First-principles data

formula & symmetry & method & calculated bandgap energy [eV] \\
\hline
triclinic C$_{6}$H$_{8}$O$_{4}$ & P1, no. 1 & PBEsol+D3(BJ) & 3.05 \\
MgY3Ga2 & P4/mmm & DFT-r2SCAN & 0.00 \\